First-principles data

With PBEsol, we obtain for ZrIr2Pt [P4/mmm] an elastic constant C13 of 209.7 GPa, an elastic constant C33 of 437.2 GPa, an elastic constant C44 of 204.3 GPa, a Poisson's ratio (Hill average) of 0.256, a longitudinal speed of sound in a polycrystal of 5.300 km/s and a transverse speed of sound in a polycrystal of 3.037 km/s.

Calculations on CH2ClI [Pna2_1] (under biaxial strain of +1% in the (001) plane, other dimensions fixed) with PET-OMat-S+D3(BJ) (machine-learned potential) yield an energy relative to the unstrained cell of 0.183 meV/atom and a mean in-plane stress, positive in tension of 0.146 GPa.